1. Sb2SiS6 in P-4: r2SCAN+rVV10 exfoliation energy 14.6 meV/Å²